First-principles data

- rhombohedral SSeW in R3m: SevenNet-l3i5+D3(BJ) (machine-learned potential) ΔH<sub>f</sub> -0.8 eV atom⁻¹
- tetragonal CSi<sub>7</sub> in P-4m2, neutral Si monovacancy (V<sub>Si</sub>) (site 3 of 4), 32-atom cell: PBE DOS within ~0.4 eV of E<sub>F</sub> 0.195 states/eV per atom
- monoclinic MgO<sub>3</sub>Si(001) slab in C2/m, 11.0 Å film: LDA valence band maximum below the vacuum level 6.3 eV
- cubic CaF<sub>6</sub>MgRb<sub>2</sub> in Fm-3m, neutral Mg self-interstitial (Mg<sub>i</sub>), 30-atom cell: PBE largest atomic shift in the host crystal 1.129 Å
- AuAg3 in R-3m, (11-20) surface, 8.8 Å film: PBE mean distance to the closest neighbouring atom 2.854 Å, slab thickness between the outermost nuclei 7.221 Å, minimum nearest-neighbour distance 2.822 Å
- rhombohedral Al<sub>4</sub>GaP<sub>3</sub>Sb<sub>2</sub> in R3m: PBEsol cell volume per atom 24 A^3/atom
- monoclinic Mg<sub>3</sub>O<sub>5</sub>Zn<sub>2</sub>(100) slab in C2/m, 8.7 Å film: SevenNet-0 (machine-learned potential) γ<sub>surf</sub> 2.3 J m⁻²
- monoclinic HfSi<sub>4</sub>Ti(001) slab in C2/m, 19.2 Å film: PBEsol electron work function 4.7 eV
- orthorhombic HgMg<sub>2</sub>(100) slab in Pnma, 12.2 Å film: PBEsol mean distance to the closest neighbouring atom 2.879 Å, slab thickness between the outermost nuclei 11.00 Å, minimum nearest-neighbour distance 2.803 Å
- orthorhombic SiWZr in Ima2: MACE-MPA-0 (machine-learned potential) ΔH<sub>f</sub> -0.4 eV atom⁻¹
- tetragonal MgO<sub>2</sub>Pb in P4/nmm: PBEsol calculated band gap 1.8 eV
- B2PAs in P-4m2, neutral B vacancy, 32-atom cell, from the pure elements: SevenNet-l3i5 (machine-learned potential) formation energy E<sub>f</sub> 1.5 eV
- CdP<sub>2</sub>Si, (11-20) film, about 8 Å thick (on the ordered crystal's own axes), with As for the outermost P: HSE06 E<sub>vac</sub> − E<sub>CBM</sub> 4.3 eV
- rhombohedral CNTi<sub>2</sub> in R-3m: r2SCAN unit-cell parameter a 3.023 Å, lattice constant c 14.86 Å
- monoclinic C<sub>3</sub>HfN<sub>3</sub>Nb<sub>2</sub>Zr<sub>3</sub> in Pm: PET-OMat-S (machine-learned potential) bulk modulus B 248 GPa
- rhombohedral AgCl<sub>2</sub>Li(10-10) slab in R-3m, 4.3 Å film: PBE E<sub>vac</sub> − E<sub>CBM</sub> 3.7 eV
- monoclinic Nb<sub>3</sub>P<sub>4</sub>Ta in C2: MACE-MPA-0 (machine-learned potential) bulk modulus B 208 GPa
- zinc-blende InN, neutral N monovacancy (V<sub>N</sub>), 32-atom cell, In-rich: PBE+D3(BJ) (remark: doubtful: it includes the strain energy of another functional's geometry) formation energy E<sub>f</sub> 1.5 eV
- Si3H in P-3m1, sheet, 2 layers: rev-vdW-DF2 thickness between the outermost atoms 21.51 Å, average spacing between adjacent layers 11.39 Å
- monoclinic GeSi<sub>5</sub>Ta<sub>3</sub> in C2: PBE unit-cell parameter a 4.837 Å, b-axis lattice constant 8.392 Å, lattice constant c 6.630 Å, crystallographic density D<sub>x</sub> 9.329 g/cm^3, mean distance to the closest neighbouring atom 2.582 Å, cell angle beta (conventional cell) 90.11 °
- rhombohedral InTl(11-20) slab in R-3m, 7.0 Å film: r2SCAN DOS within ~0.2 eV of E<sub>F</sub> 0.469 states/eV per atom
- CaF2-type NiSi<sub>2</sub>: PBE DOS within ~0.2 eV of E<sub>F</sub> 0.303 states/eV per atom, avg. Fermi velocity v<sub>F</sub> 6.837 10⁵ m/s
- rhombohedral CMoW(11-20) slab in R3m, 7.5 Å film: PW91 electron work function 4.2 eV
- Si3Sn in P-4m2, neutral Si-on-Sn antisite, under +1.6% of biaxial strain in the (001) plane, 32-atom cell, Si-rich: PBE formation energy E<sub>f</sub> 0.3 eV
- hexagonal S<sub>2</sub>Te<sub>2</sub>TiW in P-6m2, substitutional Cl impurity at the Te site (Cl<sub>Te</sub>), 12.5% Cl: PBE+D3(BJ) unit-cell parameter a 3.250 Å, lattice constant c 13.39 Å, mean dopant–neighbour distance over the 3 closest atoms 2.422 Å, volume change per atom -0.306 %
- orthorhombic NbO<sub>4</sub>Ti(010) slab in Pnc2, 7.0 Å film: MACE-MPA-0 (machine-learned potential) γ<sub>surf</sub> 1.0 J m⁻²
- PdTaNbS6 in Cm, sheet, 2 layers: r²SCAN+rVV10 DOS within ~0.2 eV of E<sub>F</sub> 0.125 states/eV per atom
- orthorhombic GeO<sub>4</sub>Si(010) slab in Cmmm, 12.3 Å film: HSE06 E<sub>vac</sub> − E<sub>CBM</sub> 5.0 eV
- S<sub>5</sub>SeZr<sub>3</sub>, sheet: PBEsol E<sub>vac</sub> − E<sub>CBM</sub> 5.3 eV
- tetragonal Cu<sub>2</sub>IN in I-4m2, neutral N monovacancy (V<sub>N</sub>), 36-atom cell: LDA mean radial shift ⟨Δr⟩ of the defect's first neighbours (negative if inward) -0.116 Å, largest atomic shift in the host crystal 0.123 Å
- orthorhombic Al<sub>4</sub>O<sub>10</sub>TiZr in Amm2: r2SCAN CBM effective mass 3.89 m_0
- Ni(111) slab, 7.9 Å film: PBE electron work function 5.0 eV; vs experiment: work function = 5.22 eV (fcc, single crystal, (111) face, thermionic emission)